[DFT (r2SCAN)] W6Zn20ON24Te (P3), neutral vacancy on the Zn sublattice, zinc chemical potential at its upper limit: E_form = 2.50 eV
[DFT (r2SCAN)] Al9Th6CsSi7As2 (P-6m2): volume = 22.6 Å^3/atom
[DFT (r2SCAN)] Pd6SrNa2CsB2 (P6/mmm): net magnetization = 0.00 μB/atom
[r2SCAN+D4] GaSeI (R3m): formation energy from the elements = -0.60 eV per atom
[DFT (r2SCAN)] silver chromium diselenide (R3m): crystallographic density Dx = 6.23 g/cm³, energy relative to competing phases = -9 meV atom⁻¹, energy of cohesion = 3.43 eV per atom
[r2SCANh] PbMg8Cd15Zn8O32 (C2/m): formation energy from the elements = -1.69 eV per atom
[DFT (r2SCAN)] RuHfTe (F-43m): r2SCAN electronic dielectric constant = 15.81
[hybrid DFT (HSE06)] thenardite (sodium sulfate) (Fddd): calculated min. direct gap = 7.30 eV